With DFT (PBEsol), we obtain for a thin film exposing the (11-20) face of GaLiSe2 (≈8-Å-thick layer with the outermost Se substituted by S, indices in the ordered crystal's lattice basis) a calculated direct gap E_g,dir of 1.357 eV. Calculations on the O4VW(100) surface in Cmmm, #65 (6.6 Å thin film) with DFT (PBE) yield a total magnetic moment per atom of 0.2 μB/atom. With DFT-LDA, we obtain for an ultrathin sheet of CdCl4Hg in C2/m, #12 (thickness 1 layer) an EA of 5.1 eV. Calculations on the zinc-blende CdSe(110) surface in F-43m, #216 (6.5 Å thin film) with HSE06@PBE yield a valence band maximum below the vacuum level of 6.2 eV. Measurements on CdSe (phase not stated) find an ionisation energy of 6.62 eV (single crystal, (110) face, 1x1 surface).